The reaction C5H15N2Si* + H* → CH4 + C4H12N2Si* at a full inhibitor layer of tris(dimethylamino)(methyl)silane (bound by SiMe(NMe2)3 + H* → SiC5H15N2* + C2H7N; 1.4 per nm²) on amorphous SiO2 with 4.1 OH per nm² (1.45 nm² cell) was studied in transition-state theory on HSE06-D3(BJ)//r²SCAN+rVV10 (remark: r2SCAN+rVV10 missed its lab check on layers' densities and losses; one patch of a glass that a learned potential made; the slab has a lower form), where its Arrhenius activation energy for desorption of the gaseous product at 250 °C equals 0.07 eV and its log10 of the desorption rate constant of the gaseous product in s⁻¹ at 250 °C equals 11.6.